## gas-phase dissociative electron attachment e⁻ + AlH(OSiMe3) → AlH⁻ + OSiMe3
ωB97M-V//ωB97X-D3(BJ) results
remark: not checked against measurements
0 K thermochemical limit for the reaction: 4.05 eV

## platinum dialuminide (PtAl2) (space group Fm-3m), F_i diffusion, at the highest saddle for diffusion in three dimensions, F next to 3 Al
DFT (r2SCAN) results
nearest F–Al separation: 1.85 angstrom
distance from F to the nearest ideal Al lattice site: 1.86 angstrom
fluorine hopping distance: 0.82 angstrom